DFT results

amorphous SiO$_{2}$ with 4.1 OH/nm², reaction O-H* + SiMe3(NMe2) → O-SiMe2(NMe2)* + CH4 (first ligand exchange), 1.45 nm² cell by HSE06-D3(BJ)//r2SCAN+rVV10 (remark: r2SCAN+rVV10 missed its lab check on barriers; a higher saddle may lie on the way; a lower path may exist; one patch of a glass that a learned potential made) → surface reaction barrier from the adsorbed reactant, E$_{act}$ 1.91 eV, transition state energy with respect to the isolated reactants 0.80 eV, reverse activation barrier measured from the adsorbed final state 2.91 eV, energetic span of the reaction path, desorption included (largest rise from any state to a later one) 1.91 eV